Within DFT (PBEsol), SrAg<sub>3</sub>Ga (I4mm) is found to have a formation energy of -0.2 eV atom⁻¹.
Within HSE06 hybrid DFT, Ti<sub>4</sub>CoIrAl<sub>4</sub> (P-1) is found to have a formation energy of -0.5 eV atom⁻¹.
Within MS-B86bl, SrMg<sub>2</sub>Zn<sub>2</sub> (I4/mmm) is found to have a formation energy of -0.2 eV atom⁻¹.
GaAl3As2Sb2 (P3m1) was studied in r2SCAN meta-GGA, where its formation energy equals -0.4 eV atom⁻¹.
Within RPA@r2SCAN, BaAsH (P21/m) is found to have a formation energy of -0.9 eV atom⁻¹.
Within HSE06 hybrid DFT, BaAlGaSn<sub>2</sub> (I-4m2) (remark: doubtful: it includes the strain energy of another functional's geometry) is found to have a formation energy of -0.3 eV atom⁻¹.
Within DFT-LDA, MgTiF<sub>6</sub> (Fm-3m) is found to have a formation energy of -3.7 eV atom⁻¹.
NbPd<sub>2</sub> (Immm) was studied in WC, where its formation energy equals -0.5 eV atom⁻¹.
Within DFT-LDA, SrIn2O4 (P21) (remark: doubtful: it includes the strain energy of another functional's geometry) is found to have a formation energy of -2.2 eV atom⁻¹.
Hf<sub>3</sub>NbGa<sub>2</sub>N<sub>2</sub> (P3m1) was studied in r2SCAN+SOC, where its formation energy equals -1.1 eV atom⁻¹.
Within optB88-vdW, Y<sub>3</sub>SeS<sub>2</sub> (P-3m1) is found to have a formation energy of -2.1 eV atom⁻¹.
Within BEEF-vdW, SrYAu<sub>2</sub>Ga<sub>2</sub> (P-3m1) is found to have a formation energy of -0.7 eV atom⁻¹.
CaAg<sub>5</sub>In (I-4m2) was studied in DFT (PBEsol), where its formation energy equals -0.2 eV atom⁻¹.
Fr5HF4 (I4/m) was studied in mBEEF, where its formation energy equals -2.3 eV atom⁻¹.
Within r2SCAN meta-GGA, Ba<sub>3</sub>SrMg<sub>2</sub>S<sub>6</sub> (Cm) is found to have a formation energy of -2.1 eV atom⁻¹.
VPd<sub>2</sub>Au (P4/mmm) was studied in SevenNet-0 (machine-learned potential), where its formation energy equals -0.2 eV atom⁻¹.
Within DFT-LDA, Sr4PBiO (I4mm) (remark: doubtful: it includes the strain energy of another functional's geometry) is found to have a formation energy of -1.7 eV atom⁻¹.
HfPt<sub>2</sub>S<sub>3</sub>Se<sub>3</sub> (P3m1) was studied in rVV10, where its formation energy equals -0.7 eV atom⁻¹.
L21 MnFe<sub>2</sub>Ga was studied in HSE06 hybrid DFT (remark: not the ground state; doubtful), where its formation energy equals 0.2 eV atom⁻¹.
Within DFT (PBEsol), LaPdO4 (P-1) is found to have a formation energy of -1.6 eV atom⁻¹.
Sn<sub>2</sub>TaSe<sub>4</sub>Te<sub>2</sub> (P3m1) was studied in DFT-LDA (remark: doubtful: it includes the strain energy of another functional's geometry), where its formation energy equals -0.3 eV atom⁻¹.
In<sub>5</sub>N<sub>2</sub>As<sub>3</sub> (I-4m2) was studied in PET-OMat-S (machine-learned potential), where its formation energy equals 0.0 eV atom⁻¹.
GaAl<sub>2</sub>PN<sub>2</sub> (P3m1) was studied in HSE06 hybrid DFT (remark: doubtful: it includes the strain energy of another functional's geometry), where its formation energy equals -0.8 eV atom⁻¹.
BaSrSn (P4/nmm) was studied in r2SCAN meta-GGA, where its formation energy equals -0.7 eV atom⁻¹.